Simulation summary

formula, symmetry, functional, remark, result
monoclinic RuSF₂, "P2₁, #4", r2SCAN+rVV10, -, formation energy -1.46 eV per atom
monoclinic AuV₃O₆, "P2₁/c, #14", r2SCAN+U, the magnetic order is undecided, largest atomic moment 1.14 μB; magnetisation 0.33 T; size of the spin polarisation at Fermi level 69 %; lead of parallel spins over the best other order 0.0 meV per magnetic atom